1. Zn_5 supported on the 0.5 ML (2×1) phase of O chemisorbed in the threefold hollows of Mo(110), energetically preferred 3D or upright adsorption geometry: r²SCAN+rVV10 shortest Zn-Zn distance within the cluster 2.39 Å, shortest distance to a surface O atom 2.06 Å, net Bader charge on the cluster 0.91 e, net Hirshfeld spin moment on the cluster 0.0 μB, adhesion energy against the free cluster frozen in this shape (positive if bound) 5.90 eV
2. Zn_5 cluster on β-Si3N4(10-10) with 4.5 NH2 and 4.5 NH groups per nm², lowest-energy flat-lying configuration: r²SCAN+rVV10 (remark: the flat form isn't level) shortest Zn-Zn distance within the cluster 2.63 Å, shortest distance to a surface H atom 2.66 Å, net Bader charge on the cluster 0.09 e, net Hirshfeld spin moment on the cluster 0.0 μB, adhesion energy against the free cluster frozen in this shape (positive if bound) 1.25 eV